Calculated properties

1. RbAu2AsS4 (I222), (100) surface, 9.3 Å film: GAM valence band maximum below the vacuum level 5.5 eV
2. orthorhombic Ti<sub>2</sub>NbCo<sub>4</sub>Ge<sub>4</sub> (Immm): DFT-r2SCAN crystallographic density D<sub>x</sub> 7.980 g cm⁻³, mean nearest-neighbor separation 2.402 Å, cell length a 3.690 Å, b-axis lattice constant 6.500 Å, c-axis length 12.40 Å, Ti–neighbour distance averaged over the 6 closest atoms 2.723 Å
3. cubic TaFe (Pm-3m), neutral Fe<sub>Ta</sub>, periodic cell with 32 atoms: DFT-r2SCAN electronic density of states near the Fermi level (within about 0.4 eV) 0.677 states/eV per atom, spin polarization near E<sub>F</sub> 43.35 %, total spin moment m<sub>s</sub> of the cell 19.1 μ_B, highest spin moment of any atom 3.077 μ_B
4. monoclinic GeCu<sub>2</sub>O<sub>4</sub> (C2/c), Cr<sub>Ge</sub>, 1/4 substitution: LDA+U (remark: doubtful) calculated max. energy gap near E<sub>F</sub> 0.372 eV
5. rhombohedral Ga<sub>2</sub>Al<sub>2</sub>NP<sub>3</sub> (R3m), (11-20) slab, thickness t = 9.2 Å: HISS (remark: doubtful: it includes the strain energy of another functional's geometry) surface energy γ 0.5 J m-2
6. La3Y3P2As4 (C2): r²SCAN-L (remark: doubtful: it includes the strain energy of another functional's geometry) formation energy -1.7 eV/atom
7. Rh2AgZn3 (P4/mmm), (101) surface, 11.5 Å film: DFT-r2SCAN electronic density of states near the Fermi level (within about 0.2 eV) 0.340 states/eV per atom
8. orthorhombic WCrB (Immm), (100) slab, thickness t = 6.1 Å: DFT-r2SCAN work function 4.4 eV